Simulation summary

[HSE] rutile (TiO2), Y_Ti (remark: the host's gap is unsure; not checked against measurements): transition level above valence band (+1/-1) = 0.65 eV, transition level below conduction band (+1/-1) = 2.77 eV
[HSE] β-Ga2O3 (C2/m), Cl on O's site next to Li on Ga's site, charge 0, spin 1/2, on the Ga site with 4 O at a mean 1.84 Å and the O site with 3 Ga at a mean 1.91 Å, about C1 symmetry, nucleus: Ga with 4 O at 1.83 to 1.86 Å, 3.22 Å from the atom with the most spin (remark: the isotropic part lacks core polarization): principal ⁶⁹Ga hyperfine value (smallest in size) = -17.5 MHz, principal ⁶⁹Ga hyperfine value (middle in size) = -19.1 MHz, principal ⁶⁹Ga hyperfine value (largest in size) = -19.4 MHz
[HSE] monoclinic HfO2 (P21/c, monoclinic), W_Hf–V_O complex, charge +2, spin 1, on the O site with 3 Hf at a mean 2.08 Å, about C1 symmetry, nucleus: O with 1 W at 2.00 Å and 2 Hf at 2.12 to 2.14 Å, 2.0 Å from the atom with the most spin (remark: the sign means little, as η is near 1): quadrupole coupling eQVzz/h of ¹⁷O = 3.10 MHz, field-gradient asymmetry η = 0.95
[r2SCAN+rVV10] Sr-Hf co-doped wurtzite AlN with 25% Sr and 25% Hf on the cation sites, stress-free, one Al24Sr12Hf12N48 SQS, most favourable unconstrained ferroelectric reversal path identified in a cell of 48 f.u. (remark: not checked against measurements; the path passes a structure below both polar states): switching barrier = 18.5 meV per formula unit
[RPBE-D3//r2SCAN+rVV10] WF6 on the bare, symmetric-dimer (2×1)-reconstructed diamond(100) surface, 0.99 intact molecules per nm² (remark: the same calculation in r2SCAN+rVV10 missed its lab check; at best metastable, as a reacted form is lower in r2SCAN+rVV10): adsorption energy (negative if bound) = -0.27 eV
[HSE] monoclinic ZrO2 (P21/c), Al on Zr's site next to Cl on O's site, charge -1, spin 1/2, on the O site with 3 Zr at a mean 2.09 Å, about C1 symmetry, nucleus: Zr with 7 O at 2.07 to 2.27 Å, 3.19 Å from the atom with the most spin (remark: not checked against measurements): quadrupole coupling eQVzz/h of ⁹¹Zr = -12.5 MHz, field-gradient asymmetry η = 0.54
[r²SCAN] amorphous 2:1:3 indium-gallium-zinc oxide, O atom (neighbours Zn at 2.00 Å (which has 4 O), In at 2.05 Å (5 O), In at 2.13 Å (6 O), Zn at 2.18 Å (5 O)), quenched structure 6, no defects (remark: not checked against measurements; a learned potential made the glass): initial-state O 1s binding-energy shift (relative to its element's mean in the defect-free film) = -0.30 eV
[HISS] hexagonal La2O3 (P-3m1), Ge on La's site, net spin 1 μB at charge -2 and 0 μB at charge -3 (remark: one charge is never the lowest (negative U); it has rearranged away from the named sites; the host also self-traps holes; such values missed their lab check): emission width at 0 K (hole capture at charge -3) = 0.42 eV
[optB88-vdW//rev-vdW-DF2] CH3OH* dissociation into CH3* and OH* on Cl-precovered Mo(321) (7.2 Cl/nm²), 1.11 nm² surface supercell (remark: not checked against measurements): reaction energy (each species adsorbed separately) = -1.45 eV
[HISS] diamond cubic Si (Fd-3m, cubic), Sb_Si–Si_i complex, M_tot = 1 μ_B at q = 0, M_tot = 0 μ_B at q = -1 (remark: it has rearranged away from the named sites): mass-weighted displacement ΔQ between the charge states (0/-1) = 1.02 amu^½ Å, largest displacement of an atom between the charge states (0/-1) = 0.07 Å
[r²SCAN] ordered Ga0.875Al0.125As (F-43m, cubic), Fe_Ga, ordered alloy, 24g site, 4 As neighbours at a mean 2.46 Å: Bader charge of the Fe atom (defect charge 0) = 0.85 e, Bader charge of the Fe atom (defect charge -1) = 0.74 e
[r2SCAN ΔSCF on r2SCAN+rVV10 geometries] bare GaN (10-10) substrate, C atom (bonded to 3 H and Al; one of 2 alike) of intact adsorbed AlMe2Cl, adsorbate coverage of 1.01 per nm² (remark: its lab check passed, but had no case like this; at best metastable, as a reacted form is lower): core-level C 1s binding energy (from the vacuum level of the adsorbate-free surface, calibrated to one measured line) = 287.82 eV